Calculations on Ag4SnSe5 (I4/m) with r2SCAN+rVV10 yield a modulus of rigidity (G) of 25 GPa and a Young's modulus E of 68 GPa. With DFT (r2SCAN), we obtain for Ca2Rh2Sb (C2/c) a modulus of rigidity (G) of 34 GPa and a Young's modulus E of 88 GPa. Calculations on Sb2S3 (P21/c) with r2SCAN+rVV10 yield a modulus of rigidity (G) of 14 GPa and a Young's modulus E of 34 GPa. Calculations on ThHf2N3 (P-3m1) with DFT (r2SCAN) yield a modulus of rigidity (G) of 164 GPa and a Young's modulus E of 398 GPa. With DFT (r2SCAN), we obtain for TaSbO4 (Pnna) a modulus of rigidity (G) of 52 GPa and a Young's modulus E of 134 GPa. Calculations on InAl7N8 (Cm) with DFT (r2SCAN) yield a modulus of rigidity (G) of 117 GPa and a Young's modulus E of 293 GPa. With DFT (r2SCAN), we obtain for Ba8FeNb7O28 (Cm) a modulus of rigidity (G) of 14 GPa and a Young's modulus E of 37 GPa. With DFT (r2SCAN), we obtain for CaBeO2 (P212121) a modulus of rigidity (G) of 62 GPa and a Young's modulus E of 163 GPa. Calculations on Mg7SiN6 (Ibam) with DFT (r2SCAN) yield a modulus of rigidity (G) of 90 GPa and a Young's modulus E of 220 GPa. Calculations on RaHfO3 (Pm-3m) with DFT (r2SCAN) yield a modulus of rigidity (G) of 108 GPa and a Young's modulus E of 267 GPa. Calculations on orthorhombic BaPbO3 with r2SCAN+rVV10 yield a modulus of rigidity (G) of 39 GPa and a Young's modulus E of 106 GPa. Calculations on Co2ZrSn (P4/mmm) with DFT (r2SCAN) yield a modulus of rigidity (G) of 60 GPa and a Young's modulus E of 157 GPa. With DFT (r2SCAN), we obtain for Mg16Co15PbGe16 (I-42m) a modulus of rigidity (G) of 47 GPa and a Young's modulus E of 119 GPa. With DFT (r2SCAN), we obtain for CaY2Ga6 (P6/mmm) a modulus of rigidity (G) of 55 GPa and a Young's modulus E of 132 GPa. With DFT (r2SCAN), we obtain for HfTiRe (Imma) a modulus of rigidity (G) of 58 GPa and a Young's modulus E of 156 GPa. With DFT (r2SCAN), we obtain for ReGe53 (F-43m) a modulus of rigidity (G) of 51 GPa and a Young's modulus E of 123 GPa.